OBO/Rh(211) by rev-vdW-DF2 => net Bader charge on the adsorbate -0.73 e, work function change on adsorption (one adsorbate per 1.07 nm²) 0.33 eV, highest harmonic wavenumber of the adsorbate 1336 cm-1
cubic molybdenum [Im-3m, No. 229], interstitial He diffusion, at the highest saddle for diffusion in three dimensions, He next to 3 Mo by r²SCAN (remark: rough, from a coarse k-mesh) => relaxation volume 6.3 Å³
NO2/α-cristobalite SiO2(101), single-silanol density 4.9 nm⁻², coverage 0.61 per nm², intact by rev-vdW-DF2//r2SCAN+rVV10 (remark: the same calculation in r2SCAN+rVV10 missed its lab check) => adsorption energy (negative if bound) -0.20 eV
pristine monoclinic HfO2(001), etch step *HfCl + HCl(g) → *HfCl-Cl + H (on 1 O) (HCl splitting its H-Cl bond; once the site has reacted with 1 HCl), 1.06 nm² cell by r2SCAN+rVV10 (remark: the surface is metastable, as it has a lower form) => Bader charge of the reacting Hf atom at the transition state 2.61 e, Bader charge of the reacting O atom at the transition state -1.28 e, Bader charge of the reacting Cl atom at the transition state -0.53 e, Bader charge of the reacting H atom at the transition state 0.47 e
PbF2(111) in the β phase, reaction Pb* + F* + CH4(g) → Pb(CH3)* + HF(g) at a top Pb atom (originally bonded to 7 F), 1.35 nm² cell by rev-vdW-DF2//r2SCAN+rVV10 (remark: not checked against measurements) => reaction energy of the ligand's uptake 3.08 eV
dissociative ionization of gaseous Ir(SiH3)(CO)4 to Ir(CO)4⁺ + SiH3 + 2e⁻ by electron impact by PBE0-D3(BJ)//ωB97X-D3(BJ) (remark: not checked against measurements) => thermochemical threshold energy at 0 K 9.81 eV
the aqueous cleavage of the Ge-H bond of Ge(SiH3)F2-H (a cluster model of SiGe) by F⁻, 3 further explicit waters, etchant at 1 mol/L, associative path by r2SCAN-D4/SMD//B3LYP-D4 (remark: this method missed its lab check; ωB97M-V's barriers for Ge and SiGe are far above those from measured etch rates) => Gibbs energy barrier at 25 °C (largest rise from the reactants or any minimum reached first) 105.0 kJ/mol, log10 of the Eyring rate per bond in s⁻¹ (25 °C, 1 mol/L of etchant) -5.6
clean (0001) facet of Ru, tetrakis(dimethylamido)hafnium adsorbed on a full inhibitor layer of benzotriazole (bound by benzotriazole → C6H5N3*; 1.9 per nm²), 1.57 nm² cell by transition-state theory on rev-vdW-DF2//r2SCAN+rVV10 (remark: not checked against measurements; with estimated vibrations) => log10 of the rate constant of molecular desorption in s⁻¹ (150 °C) 10.9